Simulation summary

SnZr2MoS8 (C2/m), neutral Sn-on-S antisite (next to 1 Sn and 2 Zr), 24-atom cell, from the pure elements / r2SCAN / formation energy E_f 1.03 eV